formula & symmetry & system & functional & remark & net magnetization [μB/atom] & expt. \\
\hline
Fe & Fm3̄m & ferromagnetic order & GGA-PBE & doubtful & 1.09 & Fe (bcc, Im-3m): saturation moment per atom 2.18 μB (derived from saturation magnetisation) \\
Rb2MnV2O8 & P4bm & - & r²SCAN & - & 0.23 & - \\
CaFe₂Ta₂O₉ & Cmc2₁ & - & PBE+U & - & 0.00 & - \\
CsVMo2O8 & P-3m1 & at 4 GPa & PW91 & - & 0.17 & - \\
Cu₂CdHfO₄ & P3̄m1 & - & vdW-DF & - & 0.04 & - \\
WTi₃O₈ & Cmmm & - & revPBE & - & 0.08 & - \\
NaGdO₂ & I4₁/amd & +1% equibiaxial strain in (001) & r²SCAN & - & 1.75 & - \\
CoAu₂Cu & C2/m & - & RPBE & - & 0.46 & - \\
Co₅Pt₂Cu & P3m1 & +1.5% (0001) biaxial strain, out-of-plane dimension fixed & GGA-PBE & - & 1.14 & - \\
CdMnBi₂ & P4/nmm & - & HSE03 & - & 0.00 & - \\
FeO & Fm-3m & -1% biaxial strain in the (001) plane & GGA-PBE & - & 2.00 & - \\
NbZrVN3 & Fmm2 & - & r²SCAN & - & 0.00 & - \\
AgCr3O2F6 & P21/c & - & PBE+U & - & 0.25 & - \\
Ni₂AuAg & C2/m & antiferromagnetic order between adjacent (100) planes & GGA-PBE & - & 0.00 & - \\
KNiTiO4 & Pnma & - & r²SCAN & - & 0.00 & - \\
W₂CrO₉ & P4/mmm & - & GGA-PBEsol & - & 0.02 & - \\